First-principles data

Task: estimate the r2SCAN result for T′-La₂PdO₄ (r2SCAN lattice parameters and atomic positions) (remark: it has a gap, or nearly one, in some functional, so may be no metal).
Answer: a-axis ρ₀λ figure of merit in the constant-mean-free-path approximation 29.6 ×10⁻¹⁶ Ω m², resistivity–mean free path product for transport along c, constant-λ approximation 7310 ×10⁻¹⁶ Ω m² and ratio λ/⟨σ⟩ of mean free path to direction-averaged conductivity (constant λ) 44.4 ×10⁻¹⁶ Ω m²

Task: estimate the r2SCAN result for LiPt₇ in No. 225 (remark: not checked against measurements).
Answer: resistivity–mean free path product, constant-λ approximation 5.40 ×10⁻¹⁶ Ω m²